compound  symmetry  case  method  remark  CBM depth below vacuum [eV]
ordered Sn0.5Ge0.5Sb2Te4  Pm  2D sheet, 1 layer thick  HSEsol  doubtful  5.1